First-principles data

Compound  System  Theory  Length of the shortest bond between Fe and a carboxyl O of the ligand [Å]  d_max(Fe–O_carboxyl) [Å]  Bond length from Fe to the ligand's alcohol OH [Å]  Fe–O(H2O) bond length [Å]
aqueous [Fe(C4H4O6)(H2O)3] complex  octahedral, quintet, ligand bound by 1 alcohol OH and 2 carboxyl O, protonated at alcohol O and coordinated alcohol O; ligand, in any protonation state: L-tartrate  B3LYP-D4/C-PCM with no outer waters  2.065  2.122  2.191  2.168